Simulation summary

Calculations on Rb₂CeUTe₄ in P2/m with r2SCAN+rVV10 yield an absolute difference between majority- and minority-spin VBM energies of 1.42 eV and a spin splitting between the conduction band edges of 0.28 eV.
With r2SCAN+rVV10, we obtain for monoclinic Rb<sub>3</sub>CeU<sub>2</sub>S<sub>6</sub> (rubidium cerium uranium sulfide) in C2/m an absolute difference between majority- and minority-spin VBM energies of 2.71 eV and a spin splitting between the conduction band edges of 0.37 eV.
With r2SCAN+U, we obtain for Tl₂UI₄Br₂ in C2/m an absolute difference between majority- and minority-spin VBM energies of 0.25 eV and a spin splitting between the conduction band edges of 1.05 eV.
With r2SCAN+U, we obtain for triclinic RbCeHg<sub>2</sub>I<sub>8</sub> (rubidium cerium mercury iodide) in P-1 an absolute difference between majority- and minority-spin VBM energies of 0.46 eV and a spin splitting between the conduction band edges of 0.01 eV.
With r2SCAN+U, we obtain for rhombohedral Sr<sub>4</sub>NiRe<sub>2</sub>O<sub>12</sub> (strontium nickel rhenium oxide) in R-3m an absolute difference between majority- and minority-spin VBM energies of 0.08 eV and a spin splitting between the conduction band edges of 0.03 eV.
With r2SCAN+U, we obtain for monoclinic Co<sub>4</sub>InO<sub>8</sub> (cobalt indium oxide) in Cm an absolute difference between majority- and minority-spin VBM energies of 0.01 eV and a spin splitting between the conduction band edges of 0.60 eV.
With r2SCAN, we obtain for monoclinic Pb<sub>2</sub>IrF<sub>8</sub> (lead iridium fluoride) in C2/m an absolute difference between majority- and minority-spin VBM energies of 0.30 eV and a spin splitting between the conduction band edges of 1.67 eV.
With r2SCAN+rVV10, we obtain for triclinic C<sub>12</sub>H<sub>12</sub>CoN<sub>10</sub>O<sub>10</sub>S<sub>2</sub> in P-1 an absolute difference between majority- and minority-spin VBM energies of 0.27 eV and a spin splitting between the conduction band edges of 1.03 eV.
With r2SCAN+rVV10, we obtain for monoclinic C<sub>32</sub>H<sub>22</sub>CuF<sub>2</sub>N<sub>6</sub>S<sub>4</sub> in C2/m an absolute difference between majority- and minority-spin VBM energies of 0.16 eV and a spin splitting between the conduction band edges of 0.54 eV.
With r2SCAN+U, we obtain for KCe2Br6 in C2/m an absolute difference between majority- and minority-spin VBM energies of 4.49 eV and a spin splitting between the conduction band edges of 0.59 eV.
With r2SCAN+U, we obtain for monoclinic Mg(VO)<sub>2</sub>(PO<sub>4</sub>)<sub>2</sub> in C2 an absolute difference between majority- and minority-spin VBM energies of 1.34 eV and a spin splitting between the conduction band edges of 0.71 eV.
With r2SCAN+U, we obtain for Mn3FeNb8O24 in P2 an absolute difference between majority- and minority-spin VBM energies of 0.65 eV and a spin splitting between the conduction band edges of 0.04 eV.